Task: estimate the RPBE on r2SCAN+rVV10 geometries result for the short-circuited Ru(0001)/Pca2_1-HfO$_{2}$(001)/Ru(0001) heterostructure (8 cation planes thick, hcp Ru strained to fit the film, abrupt single-domain model, polarization counted from cubic fluorite, polarized from bottom to top, with one O moved from the film's outermost layer into the electrode at the bottom interface, one per 79 Å², neutral cell) (remark: the same calculation in r2SCAN+rVV10 missed its lab check; the electrode is strained by up to 6.4%; the moved atom left the layer that it was put in).
Answer: energy to transfer that O atom into the electrode 3.50 eV

Task: estimate the PBEsol with a finer k-mesh on r2SCAN+rVV10 geometries result for a short-circuited metal-ferroelectric-metal capacitor with (001)-oriented Pca21 HfO$_{2}$ and RhAl(110) electrodes (8 cation planes thick, CsCl-type RhAl strained to fit the film, abrupt single-domain model, polarization counted from cubic fluorite, polarized from bottom to top, with one O moved from the film's outermost layer into the electrode at the bottom interface, one per 79 Å², neutral cell) (remark: the same calculation in r2SCAN+rVV10 missed its lab check; an electrode reconstructed).
Answer: energy to transfer that O atom into the electrode 2.09 eV

Q: What does PBEsol with a finer k-mesh on r2SCAN+rVV10 geometries give for a short-circuited HfN(111)/Hf$_{0.5}$Zr$_{0.5}$O$_{2}$(001)/HfN(111) capacitor with a polar Pca2_1 film and Hf-terminated electrodes (8 cation planes thick, ordered alloy, rock-salt HfN strained to fit the film, abrupt single-domain model, polarization counted from cubic fluorite, polarized from bottom to top, with one O moved from the film's outermost layer into the electrode at the top interface, one per 79 Å², neutral cell) (remark: the same calculation in r2SCAN+rVV10 missed its lab check; the electrode is strained by up to 5.3%; the film became distorted at an interface)?
A: The energy to transfer that O atom into the electrode is 6.44 eV.

Q: What does PBEsol on r2SCAN+rVV10 geometries give for a shorted capacitor of polar (Pca21) Hf0.5Zr0.5O2 (001) between IrAl(110) electrodes (8 cation planes thick, ordered alloy, CsCl-type IrAl strained to fit the film, abrupt single-domain model, polarization counted from cubic fluorite, polarized from bottom to top, with one O moved from the film's outermost layer into the electrode at the top interface, one per 79 Å², neutral cell) (remark: the same calculation in r2SCAN+rVV10 missed its lab check; an electrode reconstructed; the defect may be spread over several sites)?
A: The energy to transfer that O atom into the electrode is 3.22 eV.